Simulation summary

Ca2HgN (P63/mmc) by r2SCAN → modulus of rigidity (G) 19 GPa, elastic modulus (E) 49 GPa